First-principles data

At the HSE level, Ag3SiTe4 (space group Pmn21) shows a calculated electronic band gap Eg with SOC included of 0.00 eV.
According to r²SCAN, La2ScPd3Sn4 (space group P-4m2, no. 115) has a calculated electronic band gap Eg with SOC included of 0.00 eV.
According to r²SCAN, Sr2Rh4InBi3 (space group P-4m2) has a calculated electronic band gap Eg with SOC included of 0.00 eV.
According to HSE, Y4InN3 (space group P63/mmc) has a calculated electronic band gap Eg with SOC included of 0.00 eV.
According to r²SCAN, Pt7Sn3 (space group C2/m, no. 12) has a calculated electronic band gap Eg with SOC included of 0.00 eV.
According to r²SCAN, YPd12Bi3 (space group P4/mmm, no. 123) has a calculated electronic band gap Eg with SOC included of 0.00 eV.
According to r²SCAN, TaMn4Pt15 (space group P4/mmm, no. 123) has a calculated electronic band gap Eg with SOC included of 0.00 eV.
At the r²SCAN level, Th3P4-type Pa3As4 shows a calculated electronic band gap Eg with SOC included of 0.00 eV.
According to r²SCAN, La2HfCo (space group Pnma, no. 62) has a calculated electronic band gap Eg with SOC included of 0.00 eV.
At the r²SCAN level, ZrTi12Sn3 (space group Pmmm, no. 47) shows a calculated electronic band gap Eg with SOC included of 0.00 eV.
At the r2SCAN+U level, Tl2AgNpBr8 (space group P2/m, no. 10) shows a calculated electronic band gap Eg with SOC included of 0.00 eV.
According to r²SCAN, WNi9Zn2 (space group P4/mmm, no. 123) has a calculated electronic band gap Eg with SOC included of 0.00 eV.
According to r²SCAN, Hf2Pd3Zn2 (space group C2/m) has a calculated electronic band gap Eg with SOC included of 0.00 eV.
At the r²SCAN level, Yb4Rh7Sb6 (space group Im-3m) shows a calculated electronic band gap Eg with SOC included of 0.00 eV.
According to r²SCAN, CaIr2Ge2 (space group I4/mmm, no. 139) has a calculated electronic band gap Eg with SOC included of 0.00 eV.
At the r²SCAN level, Sc12Ni6Sb (space group Im-3) shows a calculated electronic band gap Eg with SOC included of 0.00 eV.
According to r²SCAN, ScAuAl2 (space group Cmcm) has a calculated electronic band gap Eg with SOC included of 0.00 eV.
According to r²SCAN, Sc5Ru4Au (space group P4/mmm, no. 123) has a calculated electronic band gap Eg with SOC included of 0.00 eV.
At the r²SCAN level, Sc6As2Te3Se (space group C2/m, no. 12) shows a calculated electronic band gap Eg with SOC included of 0.00 eV.
At the HSE level, Ra3SrZn2W2O12 (space group R3m) shows a calculated electronic band gap Eg with SOC included of 4.36 eV.
At the HSE level, Nb2CTeS (space group P3m1, no. 156) shows a calculated electronic band gap Eg with SOC included of 0.00 eV.
According to r²SCAN, BaPt2 (space group P6/mmm, no. 191) has a calculated electronic band gap Eg with SOC included of 0.00 eV.
According to r²SCAN, Sc4Ir2ZnGa (space group R-3m, no. 166) has a calculated electronic band gap Eg with SOC included of 0.00 eV.
At the r²SCAN level, La3Zn4Sn4 (space group Immm, no. 71) shows a calculated electronic band gap Eg with SOC included of 0.00 eV.